DFT results

Cu<sub>3</sub>Au<sub>2</sub> (I4/mmm, tetragonal) by DFT (r2SCAN) -> volume 13.9 Å³ per atom
hexagonal FeInO<sub>3</sub> (P6<sub>3</sub>/mmc, hexagonal) by DFT (r2SCAN) -> shear modulus 74 GPa, Young's modulus 196 GPa
Ni4Pt5 (C2/m), (001) surface by r²SCAN+rVV10 -> work function 4.84 eV
K2Hf3Se6 (C2/m) by DFT (r2SCAN) -> shear modulus 26 GPa, Young's modulus 64 GPa
Y<sub>3</sub>As<sub>2</sub>S (Immm, orthorhombic) by DFT (r2SCAN) -> density 5.28 g/cm³, energy above competing phases -5 meV/atom, cohesive energy 5.52 eV/atom, states at Fermi level 0.25 per eV per atom
Sc<sub>3</sub>N<sub>2</sub> (R-3m, rhombohedral) by DFT (r2SCAN) -> magnetic moment 0.00 μB per atom
YCuTe<sub>2</sub> (P2/m, monoclinic) by r²SCANh -> formation energy -1.14 eV per atom
Hg<sub>2</sub>SnSiP<sub>4</sub> (I-4, tetragonal) by DFT (r2SCAN) -> magnetic moment 0.00 μB per atom
LiAg<sub>4</sub>Sb (010) (Cmmm, orthorhombic) by DFT (r2SCAN) -> surface energy 0.58 J/m²
Y<sub>5</sub>AgTe<sub>4</sub> (310) (I4/m, tetragonal) by r²SCAN+rVV10 -> surface energy 0.69 J/m²
Ti<sub>6</sub>GaSn (0001) (P-6m2, hexagonal) by DFT-PBEsol -> surface energy 1.90 J/m²
Nd<sub>4</sub>MgIr (F-43m, cubic) by DFT-PBEsol -> formation energy -0.33 eV per atom
BaMg<sub>2</sub>O<sub>3</sub> (Cmc2<sub>1</sub>, orthorhombic) by hybrid DFT (HSE06) -> theoretical least direct gap 5.18 eV
PdAl<sub>15</sub>W<sub>8</sub>O<sub>48</sub> (C2, monoclinic) by hybrid DFT (HSE06) -> density 6.79 g/cm³, energy above competing phases 86 meV/atom
layered LiNbO<sub>2</sub> by DFT (r2SCAN) (remark: no self-trapped carrier was found) -> hole self-trapping energy 0.00 eV
Mn3ClF5 (Cmmm) by r²SCAN+U -> largest atomic moment 4.30 μB, magnetisation 0.00 T, lead of parallel spins over the best other order -20 meV per magnetic atom